crystal, space group, theory, remark, result, experiment
PtGe2, Fm-3m, r²SCAN, -, D_calc 10.38 g/cm3; ΔE vs. competing phases 67 meV per atom; energy of cohesion 4.75 eV/atom; DOS at E_F 0.37 per eV per atom, -
cubic LiZnSb (lithium zinc antimonide), F-43m, HSE06, without LO-TO splitting, highest optical phonon frequency at Γ 285 1/cm, -
monoclinic Y8C3I9, C2/m, r²SCAN+rVV10, -, E_f -1.28 eV/atom, -
Sr3RhPt2, P63/mcm, r²SCAN+rVV10, the magnetic order is undecided, largest atomic magnetic moment 0.55 μ_B; volume magnetization μ_0M 0.03 T; magnitude of the spin polarisation P at the Fermi energy 32 %; energy by which FM order is favored over the best competing order 3 meV per magnetic atom, -
orthorhombic TaK3O4, Pmn21, G0W0@r²SCAN, -, minimum direct G0W0 band gap (r2SCAN starting point) 6.33 eV; lowest direct bandgap relative to the fundamental bandgap (one-shot GW from r2SCAN) 0.03 eV, -
KSCN, Pbcm, "r²SCAN, of the electrons alone, at long wavelengths", -, refraction index 1.661; optical anisotropy Δn 0.219, refractive index = 1.66 (at 589 nm)
triclinic Ti2BiKO6, P1, r²SCAN, -, high-frequency dielectric constant 5.57; wavenumber of the softest optical phonon 32 1/cm; highest zone-centre phonon wavenumber with the longitudinal-optical (LO) correction 865 1/cm; maximum principal value of the titanium Born effective charge tensor 8.34 e; largest principal refractive index 2.44, -
orthorhombic CdAgCa, Pnma, r²SCAN, -, calculated E_g 0.00 eV, -